Simulation summary

When a Si atom occupying an As lattice site (Si(As)) in GaAs (charge state -1, free-carrier scattering neglected, defect concentration 1 × 10²⁰ cm⁻³) is calculated with r²SCAN + T-matrix and Boltzmann transport (remark: this method missed its lab check on dopants that give free carriers; the defect's scattering is probably a little low), the LTC at 300 K with a 20 nm boundary MFP is 6.56 W/(m K), the LTC at 300 K with a 100 nm boundary MFP is 14.2 W/(m K) and the LTC at 300 K with a 1000 nm boundary MFP is 26.2 W/(m K).
When hydroxylated monoclinic HfO2 (-111) slab, 2.3 terminal OH and 2.3 bridging OH per nm², 0.8 OH per nm² replaced by Cl (1.31 nm² slab cell) is calculated with RPBE//r²SCAN+rVV10, the vacuum level offset between the modified and unmodified surfaces (modified minus unmodified), referenced to the bulk-like region of the slab is -0.19 eV.
We ran r²SCAN+rVV10 on GeH4/NH-terminated TiN(111), NH filling the next N layer (non-dissociative adsorption, θ = 1.08 nm⁻²) (remark: an idealized termination) and found that its net Bader charge of the adsorbate is 0.00 e and its ΔWF on adsorption is 0.04 eV.
When an adlayer of Cp on Al-terminated Al3Ti(110) (1.87 nm² cell) is calculated with optB88-vdW//rev-vdW-DF2 (remark: not checked against measurements; lies above a mixture of thinner and denser layers in rev-vdW-DF2), the E_form per adsorbate (mean, 4.8 nm⁻², reference states CH4(g), H2(g)) is 5.68 eV.